RPBE//rev-vdW-DF2 gives cymene adsorbed on Ru(0001) (cymene: p-cymene) (remark: the same calculation in rev-vdW-DF2 missed its lab check) an adsorption energy (negative if bound) of -0.12 eV and a formation energy (against CH4(g) and H2(g)) of 9.88 eV.

ωB97M-V//r2SCAN+rVV10 gives RuCp2 adsorbed on bare α-Al2O3(0001) (coverage 0.73 × 10¹⁴ cm⁻², molecular state) (remark: not checked against measurements) an adsorption energy (negative if bound) of -1.44 eV.